Calculated properties

* initial complex formed between Ta(CH3)3Cl2 and CH3OH in the gas phase before protolytic cleavage to Ta(CH3O)(CH3)3Cl and HCl, singlet: r²SCAN-D4//ωB97X-D3(BJ) (remark: not checked against measurements) enthalpy at 298 K with respect to the infinitely separated reactants -29.8 kJ/mol